Calculated properties

crystal  case  theory  remark  result
gas-phase EI fragmentation RhF₂Cl + e⁻ → [RhF₂]⁺ + Cl + 2e⁻  -  r²SCAN-D4//ωB97X-D3(BJ)  not checked against measurements  thermochemical threshold at 0 K 13.06 eV
solution-phase reaction HF + Si(OH)(GeH₃)(SiH₃)₂ → SiF(OH)(SiH₃)₂ + GeH₄ (solvent: water)  solutes in molecular (undissociated) form, 1 M in pure water, implicit solvation only  PBE0-D3(BJ)/SMD//B3LYP-D4  checked against only a few measurements; the continuum hydrates HF too weakly  ΔrG(25 °C) -96.6 kJ mol⁻¹